Task: estimate the HSE result for the point defect C_i in wurtzite AlN (charge +3, spin 1/2, about C3v symmetry, nucleus: N with 1 C at 1.47 Å and 3 Al at 1.94 to 2.01 Å, 1.47 Å from the atom with the most spin, mean of 3 alike) (remark: this charge is never the stable one; a lower, rearranged state exists).
Answer: net p-electron spin within the atom's projector augmented-wave sphere 0.048 electrons

Q: What does HSE give for the N_O–Ga_Si center in low quartz (SiO2) (charge 0, spin 1, about C1 symmetry, nucleus: O with 1 Si at 1.59 Å and 1 Ga at 1.77 Å, 2.8 Å from the atom with the most spin)?
A: The net p-electron spin within the atom's projector augmented-wave sphere is 0.039 electrons.

Q: What does HSE give for the H_i–B_Si center in sinoite (Si2N2O) (charge -1, spin 1/2, about C1 symmetry, nucleus: N with 3 Si at 1.72 Å, 2.63 Å from the atom with the most spin) (remark: this charge is never the stable one)?
A: The net p-electron spin within the atom's projector augmented-wave sphere is 0.017 electrons.

Task: estimate the HSE result for the point defect Pt_Zn in zincite (ZnO) (charge +1, spin 1/2, about Cs symmetry, nucleus: O with 4 Zn at 1.98 to 1.99 Å, 3.4 Å from the atom with the most spin).
Answer: net p-electron spin within the atom's projector augmented-wave sphere 0.011 electrons

Task: estimate the HSE result for the V_O–N_O center in corundum (Al2O3) (charge +2, spin 1/2, about C1 symmetry, nucleus: O with 4 Al at 1.87 to 1.96 Å, 2.57 Å from the atom with the most spin).
Answer: net p-electron spin within the atom's projector augmented-wave sphere 0.024 electrons

Task: estimate the HSE result for the point defect Fe_Ti in rutile (TiO2) (charge +1, spin 3/2, about C2v symmetry, nucleus: O with 1 Fe at 1.77 Å and 2 Ti at 2.11 Å, 1.77 Å from the atom with the most spin) (remark: this charge is never the stable one; the ground state is unsure).
Answer: net p-electron spin within the atom's projector augmented-wave sphere 0.020 electrons

Task: estimate the HSE result for the N_i–H_i center in 4H-SiC (4H polytype, charge +1, spin 1/2, about Cs symmetry, nucleus: N with 1 C at 1.35 Å and 2 Si at 1.75 to 1.77 Å, part of the defect and with the most spin).
Answer: net p-electron spin within the atom's projector augmented-wave sphere 0.321 electrons

Task: estimate the HSE result for the point defect La_Hf in monoclinic HfO2 (P21/c) (charge 0, spin 1/2, about C1 symmetry, nucleus: O with 1 O at 2.10 Å and 4 Hf at 2.19 to 2.46 Å, 2.1 Å from the atom with the most spin).
Answer: net p-electron spin within the atom's projector augmented-wave sphere 0.387 electrons

Q: What does HSE give for the point defect Cu_Zr in monoclinic ZrO2 (charge +2, spin 3/2, about C1 symmetry, nucleus: O with 1 Cu at 1.84 Å and 2 Zr at 2.36 to 2.42 Å, with the most spin) (remark: a lower, rearranged state exists; the ground state is unsure)?
A: The net p-electron spin within the atom's projector augmented-wave sphere is 0.732 electrons.

Q: What does HSE give for the H_i–Si_N center in beta-Si3N4 (P63/m) (charge +1, spin 1/2, on the N site with 3 Si at a mean 1.74 Å, about Cs symmetry, nucleus: N with 3 Si at 1.68 to 1.73 Å, 3.12 Å from the atom with the most spin) (remark: this charge is never the stable one)?
A: The net p-electron spin within the atom's projector augmented-wave sphere is 0.025 electrons.

Task: estimate the HSE result for the point defect Si_Hf in HfZrO4 (Pc) (polar orthorhombic phase, Hf and Zr in alternate (001) planes, charge -1, spin 1/2, about C1 symmetry, nucleus: O with 2 Zr at 2.08 to 2.13 Å and 1 Hf at 2.15 Å, 2.64 Å from the atom with the most spin).
Answer: net p-electron spin within the atom's projector augmented-wave sphere 0.019 electrons

Task: estimate the HSE result for a vacancy of Ga next to interstitial F in wurtzite GaN (P63mc) (charge +1, spin 3/2, about C3v symmetry, nucleus: N with 3 Ga at 1.92 to 1.93 Å, with the most spin, mean of 3 alike) (remark: a state with opposed spins is lower; the ground state is unsure).
Answer: net p-electron spin within the atom's projector augmented-wave sphere 0.560 electrons

Q: What does HSE give for the point defect Fe_Ga in InGaZnO4 (P2/m) (Ga and Zn ordered in rows, charge 0, spin 5/2, about Cs symmetry, nucleus: O with 1 Ga at 1.88 Å, 1 Fe at 1.92 Å and 1 Zn at 1.99 Å, 1.92 Å from the atom with the most spin, mean of 2 alike)?
A: The net p-electron spin within the atom's projector augmented-wave sphere is 0.111 electrons.

Q: What does HSE give for the O_i–Si_Ga center in monoclinic Ga2O3 (charge 0, spin 1/2, on the Ga site with 4 O at a mean 1.84 Å, about C1 symmetry, nucleus: O with 3 Ga at 1.81 to 1.94 Å, 4.43 Å from the atom with the most spin) (remark: this charge is never the stable one)?
A: The net p-electron spin within the atom's projector augmented-wave sphere is 0.014 electrons.

Task: estimate the HSE result for the point defect V_Y in bixbyite Y2O3 (charge -2, spin 1/2, on the Y site with 6 O at a mean 2.28 Å, about C1 symmetry, nucleus: O with 3 Y at 2.15 to 2.20 Å, 3.2 Å from the atom with the most spin) (remark: this charge is never the stable one).
Answer: net p-electron spin within the atom's projector augmented-wave sphere 0.020 electrons

Q: What does HSE give for the point defect Cu_In in c-In2O3 (charge +1, spin 3/2, on the In site with 6 O at a mean 2.18 Å, about C1 symmetry, nucleus: O with 1 Cu at 2.02 Å and 2 In at 2.26 to 2.37 Å, 2.02 Å from the atom with the most spin) (remark: the ground state is unsure)?
A: The net p-electron spin within the atom's projector augmented-wave sphere is 0.713 electrons.

Q: What does HSE give for the V_Mg–V_Mg center in MgO (Fm-3m) (charge -2, spin 1, about D2h symmetry, nucleus: O with 6 Mg at 2.09 to 2.16 Å, 2.68 Å from the atom with the most spin, mean of 2 alike)?
A: The net p-electron spin within the atom's projector augmented-wave sphere is 0.091 electrons.

Q: What does HSE give for the point defect Cu_Ti in antiferrodistortive SrTiO3 (charge -2, spin 1/2, about C1 symmetry, nucleus: O with 1 Ti at 1.86 Å, 1 Cu at 1.98 Å and 4 Sr at 2.69 to 2.78 Å, 1.98 Å from the atom with the most spin, mean of 2 alike) (remark: some of the distortion may be the host's own)?
A: The net p-electron spin within the atom's projector augmented-wave sphere is 0.048 electrons.